Q: What does harmonic transition-state theory on rev-vdW-DF2 give for chd* → cyclo[CH₂CHCHCHCHCH]* + H* on the (111) facet of Ir precovered with 2.9 CH₂CHCH₂ per square nanometre (1.03 nm² cell, chd: 1,3-cyclohexadiene) (remark: this method missed its lab check on clean surfaces' barriers; the layer rearranges into a higher form than its reference, and a lower one may exist; may be too fast, as any rise to the separated fragments isn't counted)?
A: The log10 kf(200 °C) in s⁻¹ is 7.2, the log10 kf(300 °C) in s⁻¹ is 8.2 and the log10 kf(400 °C) in s⁻¹ is 9.0.

Task: estimate the harmonic transition-state theory on optB88-vdW//rev-vdW-DF2 result for the elementary step ZrCl₄(ads) + AlH₃(ads) → AlH₃Cl(ads) + ZrCl₃(ads) on Al-terminated D0_23 ZrAl₃(110) (remark: the same calculation in rev-vdW-DF2 missed its lab check on barriers).
Answer: log10 of the forward rate constant in s⁻¹ at 200 °C, per site at unit coverages -0.2, log10 of the forward rate constant in s⁻¹ at 300 °C, per site at unit coverages 2.1, log10 of the forward rate constant in s⁻¹ at 400 °C, per site at unit coverages 3.8 and base-10 logarithm of the per-site reverse rate constant in s⁻¹ at 300 °C and unit coverages 9.1

Task: estimate the harmonic transition-state theory on r²SCAN+rVV10//rev-vdW-DF2 result for SiN(C(CH₃)(NCH₃))(CH₃)* + Cl* formation from SiClN(C(CH₃)(NCH₃))(CH₃)* on (110)-oriented, Co/Si-terminated CoSi₂ (remark: the same calculation in rev-vdW-DF2 missed its lab check on barriers; the saddle is mainly another motion than the bond's breaking).
Answer: log10 kf(200 °C) in s⁻¹ 1.7, log10 kf(300 °C) in s⁻¹ 3.6, log10 kf(400 °C) in s⁻¹ 5.0 and base-10 logarithm of the per-site reverse rate constant in s⁻¹ at 300 °C and unit coverages -1.4

Task: estimate the harmonic transition-state theory on rev-vdW-DF2 result for the elementary step RhHF₅* + H* → RhF₅* + H₂* on Rh(111) (remark: this method missed its lab check on barriers; the path's real top is probably higher; probably too high; only an estimate, as no saddle converged).
Answer: log10 of the forward rate constant in s⁻¹ at 200 °C, per site at unit coverages 12.6, log10 of the forward rate constant in s⁻¹ at 300 °C, per site at unit coverages 13.1, log10 of the forward rate constant in s⁻¹ at 400 °C, per site at unit coverages 13.1 and base-10 logarithm of the per-site reverse rate constant in s⁻¹ at 300 °C and unit coverages 9.2

Q: What does harmonic transition-state theory on optB88-vdW//rev-vdW-DF2 give for the reaction RuO(chd)* → Ru(chd)* + O* on Ru(10-15) precovered with 11.8 O per nm² (1.35 nm² cell, chd: 1,3-cyclohexadiene) (remark: the same calculation in rev-vdW-DF2 missed its lab check on clean surfaces' barriers; the layer rearranges into a higher form than its reference, and a lower one may exist; an adsorbed state may be short-lived; the search may have missed a lower arrangement of the layer; may be too fast, as any rise to the separated fragments isn't counted)?
A: The log10 kf(200 °C) in s⁻¹ is 11.8, the log10 kf(300 °C) in s⁻¹ is 12.0 and the log10 kf(400 °C) in s⁻¹ is 12.1.

Q: What does harmonic transition-state theory on r²SCAN+rVV10//rev-vdW-DF2 give for the reaction Cu(hfac)2* → Cu(hfac)* + hfac* on Al/Cu-terminated η2-CuAl(001) (axes b < c < a) (hfac: hexafluoroacetylacetonate) (remark: the same calculation in rev-vdW-DF2 missed its lab check on barriers; it probably has a faster way to split; an earlier saddle may be higher)?
A: The log10 kf(200 °C) in s⁻¹ is 7.2, the log10 kf(300 °C) in s⁻¹ is 8.2, the log10 kf(400 °C) in s⁻¹ is 8.9, the base-10 logarithm of the per-site reverse rate constant in s⁻¹ at 300 °C and unit coverages is -3.1 and the log10 of the reaction probability per incident gas molecule at 300 °C is 0.0.

Q: What does harmonic transition-state theory on RPBE//rev-vdW-DF2 give for the reaction HfH(NH2)(Cp)* → Hf(NH2)(Cp)* + H* on Hf/N-terminated HfN(100)?
A: The log10 kf(200 °C) in s⁻¹ is 2.8, the log10 kf(300 °C) in s⁻¹ is 4.6, the log10 kf(400 °C) in s⁻¹ is 5.9 and the base-10 logarithm of the per-site reverse rate constant in s⁻¹ at 300 °C and unit coverages is 8.6.

Q: What does harmonic transition-state theory on rev-vdW-DF2 give for the elementary step HCOOH* → COOH* + H* on CH₂CHCHCH₂-covered Mo(110) with 1.8 preadsorbed CH₂CHCHCH₂ per nm² (cell cross-section 1.12 nm^2) (remark: this method missed its lab check on clean surfaces' barriers; the layer has a lower arrangement that the search missed; the barrier may be too high, as the path starts above the reactants' lowest state)?
A: The log10 kf(200 °C) in s⁻¹ is 11.3, the log10 kf(300 °C) in s⁻¹ is 11.7, the log10 kf(400 °C) in s⁻¹ is 12.0 and the base-10 logarithm of the per-site reverse rate constant in s⁻¹ at 300 °C and unit coverages is 4.4.

Q: What does harmonic transition-state theory on rev-vdW-DF2 give for the reaction Al(EtCp)I2* → AlI2* + (EtCp)* on Al-terminated Ni2Al3(10-11) (remark: this method missed its lab check on barriers; an adsorbate's ring lies on the surface, and has nearly left its metal)?
A: The log10 kf(200 °C) in s⁻¹ is 6.7, the log10 kf(300 °C) in s⁻¹ is 7.7 and the log10 kf(400 °C) in s⁻¹ is 8.4.

Q: What does harmonic transition-state theory on r²SCAN+rVV10//rev-vdW-DF2 give for the bimolecular surface step from Al(N(CH₃)₂)2* + NiCl₂* to Al(N(CH₃)₂)2Cl* + NiCl* on NiAl(100) terminated by Al atoms (remark: the same calculation in rev-vdW-DF2 missed its lab check on barriers; the saddle is only one stage's, and another may be higher; DFT didn't follow the whole path)?
A: The log10 of the forward rate constant in s⁻¹ at 200 °C, per site at unit coverages is 6.6, the log10 of the forward rate constant in s⁻¹ at 300 °C, per site at unit coverages is 7.9, the log10 of the forward rate constant in s⁻¹ at 400 °C, per site at unit coverages is 8.8 and the base-10 logarithm of the per-site reverse rate constant in s⁻¹ at 300 °C and unit coverages is 6.1.

Q: What does harmonic transition-state theory on RPBE//rev-vdW-DF2 give for the reaction Cu(P(CH3)3)(Cp)* → Cu(cyclo[CCHCHCHCH])(P(CH3)3)* + H* on Al-terminated θ-CuAl2(001) precovered with 21.9 Cu per nm² (1.83 nm² cell) (remark: an adsorbate's ring lies on the surface, and has nearly left its metal; it may split as it lands; the layer has a lower arrangement that the search missed; the surface itself rearranges; the layer is metastable; may be too fast, as any rise to the separated fragments isn't counted)?
A: The log10 kf(200 °C) in s⁻¹ is -2.2, the log10 kf(300 °C) in s⁻¹ is 0.4 and the log10 kf(400 °C) in s⁻¹ is 2.2.

Task: estimate the harmonic transition-state theory on RPBE//rev-vdW-DF2 result for the SiH₄* → SiH₃* + H* step on a CoSi(100) slab with Co/Si termination and 3.2 Me-amd per nm² already adsorbed (1.56 nm² cell, Me-amd: N,N'-dimethylacetamidinate) (remark: it may split as it lands; the layer has a lower arrangement that the search missed; the reactant is unbound in this method, so this means little).
Answer: log10 kf(200 °C) in s⁻¹ 8.8, log10 kf(300 °C) in s⁻¹ 9.6 and log10 kf(400 °C) in s⁻¹ 10.2

Q: What does harmonic transition-state theory on optB88-vdW//rev-vdW-DF2 give for NiCl₂_ads + H_ads → NiCl_ads + HCl_ads on mixed Ni/Si-terminated NiSi(111) pre-covered with 2.6 H per nm² (cell cross-section 1.16 nm^2) (remark: the same calculation in rev-vdW-DF2 missed its lab check on clean surfaces' barriers; the layer rearranges into a higher form than its reference, and a lower one may exist; it may split as it lands; the barrier may be too low, as DFT didn't follow the whole path)?
A: The log10 of the forward rate constant in s⁻¹ at 200 °C, per site at unit coverages is 1.4, the log10 of the forward rate constant in s⁻¹ at 300 °C, per site at unit coverages is 3.6 and the log10 of the forward rate constant in s⁻¹ at 400 °C, per site at unit coverages is 5.1.

Q: What does harmonic transition-state theory on optB88-vdW//rev-vdW-DF2 give for the reaction Ru(dmbd)(CO)3* → Ru(CO)3* + dmbd* on Al-terminated RuAl(100) precovered with 6.2 CH3 per nm² (1.61 nm² cell, dmbd: 2,3-dimethylbutadiene) (remark: the same calculation in rev-vdW-DF2 missed its lab check on clean surfaces' barriers; a lower path may have been missed; DFT didn't follow the whole path; may be too fast, as any rise to the separated fragments isn't counted)?
A: The log10 kf(200 °C) in s⁻¹ is -0.5, the log10 kf(300 °C) in s⁻¹ is 1.8, the log10 kf(400 °C) in s⁻¹ is 3.4 and the log10(reaction probability per collision from the gas) at 300 °C, site blocking by the layer ignored is -9.4.

Q: What does harmonic transition-state theory on RPBE//rev-vdW-DF2 give for the reaction Si2H6* → 2 SiH3* on Ni-terminated δ-Ni2Si(100) (axes b < a < c) precovered with 2.9 CH2CHCH2 per nm² (cell cross-section 1.05 nm^2) (remark: the layer rearranges into a higher form than its reference, and a lower one may exist; it may split as it lands; only an estimate, as no saddle converged)?
A: The log10 kf(200 °C) in s⁻¹ is 4.9, the log10 kf(300 °C) in s⁻¹ is 6.4 and the log10 kf(400 °C) in s⁻¹ is 7.4.

Task: estimate the harmonic transition-state theory on r²SCAN+rVV10//rev-vdW-DF2 result for the reaction Ti(CH3)* → Ti* + CH3* on Si/Ti-terminated C54-TiSi2(131) (axes a < b < c) (remark: the same calculation in rev-vdW-DF2 missed its lab check on barriers).
Answer: log10 kf(200 °C) in s⁻¹ 2.2, log10 kf(300 °C) in s⁻¹ 4.0, log10 kf(400 °C) in s⁻¹ 5.2 and base-10 logarithm of the per-site reverse rate constant in s⁻¹ at 300 °C and unit coverages 9.1